First-principles data

We ran DFT-r2SCAN on TiV2N3 [P-3m1] and found that its modulus of rigidity (G) is 187 GPa and its Young's modulus of elasticity is 456 GPa.
We ran PBEsol+DMFT at 600 K with a fixed double counting, paramagnetic on cubic MnO₃ [No. 221] (double counting: fixed, bands: pbesol, kelvin: 600) and found that its DMFT-calculated electronic gap of the paramagnet is 0.0 eV, its m*/m_band (DMFT) is 1.17, its DMFT-calculated electronic heat capacity coefficient per f.u. is 11.3 mJ/(mol K²), its largest screened local moment along one axis from paramagnetic DMFT is 0.38 μ_B and its largest unscreened (instantaneous) local moment along one axis within DMFT is 1.91 μ_B.
We ran DFT-r2SCAN on orthorhombic GaMn₃N [No. 63] and found that its density is 6.72 g/cm3, its E_hull (compound itself excluded from the hull) is -14 meV per atom, its crystal binding energy relative to isolated atoms is 3.87 eV atom⁻¹ and its DOS(EF) is 0.29 per eV per atom.
We ran r2SCAN+U on monoclinic BCu₃O₅ [No. 14] and found that its volume per atom is 10.0 Å³/atom.
We ran r2SCAN+rVV10 on monoclinic S₆SnZr₂ [No. 12] and found that its volume per atom is 23.1 Å³/atom.
When ZrAl3-type Pd₃Tl [No. 139] is calculated with DFT-r2SCAN, the DOS asymmetry about the Fermi level (excess of states just below over just above) is 72 % and the density of states on the low-DOS side of the Fermi energy is 0.13 per eV per atom.
We ran DFT-r2SCAN on monoclinic Cr₅Sn [No. 12] and found that its net magnetization is 0.00 μB/atom.
We ran DFT-r2SCAN on trigonal ordered TiNb₄Te₁.₅Se₆.₅ [No. 156] and found that its calculated band-gap energy is 0.00 eV.
We ran DFT-r2SCAN on orthorhombic Cr₃Ni₃V [No. 38] (remark: the magnetic order is undecided) and found that its net magnetization is 0.09 μB/atom.
We ran r2SCAN+U on cubic Mo₂O₃ [No. 206] and found that its volume per atom is 12.4 Å³/atom.
When trigonal Cr₆MnTe₁₂V [No. 149] is calculated with DFT-r2SCAN, the net magnetization is 1.21 μB/atom.
When orthorhombic IrO₅Y₂ [No. 19] is calculated with DFT-r2SCAN, the volume per atom is 12.5 Å³/atom.
We ran r2SCAN+rVV10 on triclinic Ag₂O₅S₂ [No. 1] and found that its calculated minimum direct band gap is 2.58 eV.
When the (10-12) surface of CrNb2N3 [P-62m] is calculated with DFT-r2SCAN, the surface energy per unit area is 2.29 J/m2.
When a (100)-oriented surface of cubic AlCo₃S₈Zn₂ [No. 215] (spin polarization neglected) is calculated with DFT-r2SCAN, the E_vac − E_VBM is 5.50 eV.
When triclinic GeO₇W₂ [No. 2] is calculated with r2SCAN+U+rVV10, the volume per atom is 12.4 Å³/atom.
When monoclinic As₃O₁₂Rb₃Y₂ [No. 15] is calculated with DFT-r2SCAN, the volume per atom is 15.7 Å³/atom.
When orthorhombic ISV [No. 62] is calculated with r2SCAN+rVV10, the density is 4.54 g/cm3, the E_hull (compound itself excluded from the hull) is 32 meV per atom and the crystal binding energy relative to isolated atoms is 4.13 eV atom⁻¹.
We ran r2SCAN+rVV10 on orthorhombic Mg₂Sc₂Se₅ [No. 21] and found that its net magnetization is 0.00 μB/atom.
When tetragonal MgNiPd₂ [No. 123] is calculated with DFT-r2SCAN, the modulus of rigidity (G) is 51 GPa and the Young's modulus of elasticity is 136 GPa.
We ran r2SCAN+U on tetragonal CuO₂Pt [No. 98] and found that its volume per atom is 11.8 Å³/atom.
We ran DFT-r2SCAN on monoclinic AlMo₄N₅ [No. 8] and found that its volume per atom is 9.9 Å³/atom.
We ran DFT-r2SCAN on monoclinic LiN₄TaZn₃ [No. 12] and found that its volume per atom is 11.6 Å³/atom.
We ran r2SCAN+rVV10 on rhombohedral HgInLiSb₂ [No. 160] and found that its E_f is -0.25 eV atom⁻¹.